| formula | symmetry | system | functional | remark | result |
|---|---|---|---|---|---|
| lutetium ruthenium boride LuRu₃B | Pm3̄m, #221 | using the HfRu₃B cell parameters | SevenNet-l3i5 (machine-learned potential) | without LO-TO splitting | highest Γ-point phonon frequency 622 cm⁻¹ |
| RuGa₂ intermetallic | Fddd, #70 | (001) in-plane biaxial strain of +2.25% | r²SCAN | - | largest Ga–ligand distance in the first coordination shell 2.865 angstrom; relative change in the (001) interplanar spacing -1.374 % |
| Mn2InB2 | Cmmm | - | PBEsol | - | density of electronic states g(E) within roughly 0.4 eV on either side of the Fermi level 0.725 states/eV per atom; G_VRH 85.49 GPa; E_Hill 225.0 GPa; maximum zone-centre vibrational frequency of the computational cell 930.5 cm⁻¹; VRH Poisson's ratio 0.316; longitudinal sound speed in the polycrystalline material 6.285 km s⁻¹ |
| rock-salt CdO | - | (110) in-plane biaxial strain of -1.5% | PET-OMAD-S (machine-learned potential) | - | lowest zone-center optical phonon frequency (negative if imaginary) 253.4 cm⁻¹ |